Within HISS, a near-interface As dangling bond with two As-Ga back bonds in Al2O3/As-terminated GaAs(001) (0.7 Å into the GaAs from interface 1, the upper As-terminated (001) face of GaAs against Al2O3, total charge 0, reaction: among the atoms of As• + NH3, a step that breaks As-As, Al-N and N-H and forms As-N, As-H and Al-N) (remark: one path at one site in one model; a more direct path may be much lower; the dangling bond's spin starts on another atom; more than one step, with one saddle converged; not checked against measurements) is found to have an E_TS − E(DB⁰) − E(NH3, gas) of 2.45 eV.